First-principles data

- VS2/single-layer antimonene contact: r²SCAN+rVV10 with HSE06 band edges (remark: this method failed a lab check: a barrier's change between two contacts, against spectra) electron barrier 1.43 eV, hole barrier 0.0424 eV
- ThTe(110) (Pm-3m) on top of MgO(100) (Fm-3m): r²SCAN+rVV10 with HSE06 band edges (remark: this method failed a lab check: a barrier's change between two metals on one substrate) electron barrier 2.05 eV, hole barrier 4.64 eV
- P6/mmm TaB2(10-11) on Pnma NdRhO3(100): r²SCAN+rVV10 with HSE06 band edges (remark: this method failed a lab check: a barrier's change between two metals on one substrate; 4f levels left out) electron barrier 1.03 eV, hole barrier 1.24 eV
- amorphous Al0.8Ca0.2O1.02N0.25 on GaN: r²SCAN with hybrid band edges (remark: a learned potential made the glass; this method failed a lab check: barrier for electrons) electron barrier 2.10 eV
- TiB2(10-12) (P6/mmm) on top of Na2PtO2(001) (Immm): r²SCAN+rVV10 with HSE06 band edges (remark: this method failed a lab check: a barrier's change between two metals on one substrate) electron barrier 0.661 eV, hole barrier 2.53 eV
- AgMg(110)/polar orthorhombic hafnia-type ZrO2(110): r²SCAN+rVV10 with HSE06 band edges electron barrier 1.21 eV
- Cu(001)/NaCl(001): r²SCAN+rVV10 with HSE06 band edges electron barrier 2.82 eV
- V(111) (Im-3m) on top of SrMg2N2(0001) (P-3m1): r²SCAN+rVV10 with HSE06 band edges (remark: this method failed a lab check: a barrier's change between two metals on one substrate) electron barrier 0.857 eV, hole barrier 2.09 eV
- FeCo(110) (Pm-3m) on top of Ca3SnO(110) (Pm-3m): r²SCAN+rVV10 with HSE06 band edges (remark: this method failed a lab check: a barrier's change between two metals on one substrate) electron barrier 0.711 eV, hole barrier -0.470 eV
- Ir(001) on CaF2(111) (fluorite structure): r²SCAN+rVV10 with HSE06 band edges electron barrier 4.76 eV
- Ti(0001) (P63/mmc) on top of SrCaGe(101) (Pnma), coincidence cell 2: r²SCAN+rVV10 with HSE06 band edges (remark: this method failed a lab check: a barrier's change between two metals on one substrate) electron barrier 0.148 eV, hole barrier 0.708 eV
- NbC–BeTe(001) interface: r²SCAN with HSE06 band edges (remark: this method failed a lab check: a barrier's change between two contacts on one III–V crystal; this method failed a lab check: a barrier's change between two nitrides or other such compounds on Si or Ge) electron barrier 1.32 eV, hole barrier 1.09 eV
- RuO2–GaAs(001) interface: r²SCAN with HSE06 band edges (remark: this method failed a lab check: a barrier's change between two contacts on one III–V crystal; this method failed a lab check: a barrier's change between two nitrides or other such compounds on Si or Ge) electron barrier 1.29 eV, hole barrier -0.0618 eV; vs experiment: RuO2 on GaAs: Schottky barrier for electrons = 0.7 eV (n-type)
- YSi(111) (Cmcm) on top of Si(110) (Fd-3m): r²SCAN+rVV10 with HSE06 band edges (remark: this method failed a lab check: a barrier's change between two metals on one substrate) electron barrier 0.758 eV, hole barrier 0.358 eV
- Er3Si5–InGaP2(110) interface: r²SCAN with HSE06 band edges (remark: this method failed a lab check: a barrier's change between two contacts on one III–V crystal; this method failed a lab check: a barrier's change between two nitrides or other such compounds on Si or Ge; 4f levels left out) electron barrier 0.518 eV, hole barrier 1.22 eV
- K(110)/polar orthorhombic hafnia-type HfO2(210): r²SCAN+rVV10 with HSE06 band edges electron barrier 1.36 eV
- V(100) (Im-3m) on top of Sr2TiO4(001) (I4/mmm), coincidence cell 2: r²SCAN+rVV10 with HSE06 band edges (remark: this method failed a lab check: a barrier's change between two metals on one substrate) electron barrier -0.0776 eV, hole barrier 3.61 eV
- Mg(0001) (P63/mmc) on top of TmOI(001) (P4/nmm): r²SCAN+rVV10 with HSE06 band edges (remark: this method failed a lab check: a barrier's change between two metals on one substrate; 4f levels left out) electron barrier 1.06 eV, hole barrier 2.96 eV
- Gd2BiO2(101) (I4/mmm) on top of InSe(0001) (P63/mmc): r²SCAN+rVV10 with HSE06 band edges (remark: this method failed a lab check: a barrier's change between two metals on one substrate; 4f levels left out) electron barrier -0.525 eV, hole barrier 1.65 eV
- LaRh2(111) (Fd-3m) on top of MoS2(0001) (P63/mmc): r²SCAN+rVV10 with HSE06 band edges (remark: this method failed a lab check: a barrier's change between two metals on one substrate) electron barrier 0.476 eV, hole barrier 0.970 eV
- YH2(110) (Fm-3m) on top of HfSiO4(101) (I41/amd): r²SCAN+rVV10 with HSE06 band edges (remark: this method failed a lab check: a barrier's change between two metals on one substrate) electron barrier 2.34 eV, hole barrier 4.95 eV
- Ir(111)/ZrO2-terminated BaZrO3(001): r²SCAN+rVV10 with HSE06 band edges electron barrier 2.29 eV
- monolayer PtSe2 on Zn(0001): r²SCAN+rVV10 with HSE06 band edges (remark: this method failed a lab check: a barrier's change between two contacts, against spectra) electron barrier 0.601 eV, hole barrier 1.14 eV
- Cu2GeTe3(010) (Imm2) on top of InP(100) (F-43m), coincidence cell 2: r²SCAN+rVV10 with HSE06 band edges (remark: this method failed a lab check: a barrier's change between two metals on one substrate) electron barrier 0.389 eV, hole barrier 0.993 eV
- Cu(001) on TeO2(101) (paratellurite structure): r²SCAN+rVV10 with HSE06 band edges electron barrier 1.57 eV
- TiRu(111) (Pm-3m) on top of BaMg2Bi2(0001) (P-3m1): r²SCAN+rVV10 with HSE06 band edges (remark: this method failed a lab check: a barrier's change between two metals on one substrate) electron barrier 0.452 eV
- C(0001) (P63/mmc) on top of KNdS2(10-14) (R-3m): r²SCAN+rVV10 with HSE06 band edges (remark: this method failed a lab check: a barrier's change between two metals on one substrate; 4f levels left out) electron barrier 2.29 eV, hole barrier 0.785 eV
- NdZn(110) (Pm-3m) on top of CdS(110) (F-43m): r²SCAN+rVV10 with HSE06 band edges (remark: this method failed a lab check: a barrier's change between two metals on one substrate; 4f levels left out) electron barrier -0.0669 eV, hole barrier 2.18 eV
- CuZn(110)/YAlO3(001): r²SCAN+rVV10 with HSE06 band edges electron barrier 3.32 eV
- MoP(10-10) (P-6m2) on top of CdSnP2(110) (I-42d): r²SCAN+rVV10 with HSE06 band edges (remark: this method failed a lab check: a barrier's change between two metals on one substrate) electron barrier 0.122 eV, hole barrier 1.08 eV
- Al(110) (Fm-3m) on top of KNbO3(010) (Amm2): r²SCAN+rVV10 with HSE06 band edges (remark: this method failed a lab check: a barrier's change between two metals on one substrate) electron barrier -0.101 eV, hole barrier 3.39 eV
- Au(100) (Fm-3m) on top of ScPtSb(100) (F-43m): r²SCAN+rVV10 with HSE06 band edges (remark: this method failed a lab check: a barrier's change between two metals on one substrate) electron barrier 0.799 eV, hole barrier -0.0224 eV